DFT results

According to r²SCAN, Ca2Rh2Cd (Immm) has a 3d-projected local density of states at the Fermi level per eV per calcium atom of 0.18, a 4d-projected local density of states at the Fermi level per eV per rhodium atom of 0.88 and a 4d-projected local density of states at the Fermi level per eV per cadmium atom of 0.031.